Calculated properties

r2SCAN+rVV10 predicts that non-polar orthorhombic HfO2 (space group Pbcn) doped with 25 cat.% Zr (σ = 0, single SQS configuration, Hf24Zr8O64) (remark: not checked against measurements) has a relative energy (polar Pca2_1 phase = 0) of 77.5 meV per formula unit.